Simulation summary

| formula | symmetry | method | result |
|---|---|---|---|
| GeTaCSn | P3m1 | PBEsol | density 8.410 g/cm³; mean nearest-neighbour distance 2.299 Å; lattice parameter a 3.397 Å; cell length c 22.77 Å; d_avg (Ta site to first-shell neighbours) 2.040 Å |
| TaReS2Se2 | P3m1 | PBE+D3(BJ) | density 8.594 g/cm³; mean nearest-neighbour distance 2.468 Å; lattice parameter a 3.315 Å; cell length c 11.96 Å; average nearest-neighbor distance at the 6-coordinate Re site 2.458 Å |
| ZrPtS2Se2 | C2/m | PBE+D3(BJ) | density 6.724 g/cm³; mean nearest-neighbour distance 2.493 Å; lattice parameter a 12.27 Å; cell length b 3.680 Å; cell length c 5.947 Å; cell angle beta (conventional cell) 110.8 ° |
| Al3NAsSb | P3m1 | r2SCAN | density 3.984 g/cm³; mean nearest-neighbour distance 2.228 Å; lattice parameter a 3.816 Å; cell length c 9.640 Å; average nearest-neighbor distance at the 4-coordinate N site 2.156 Å |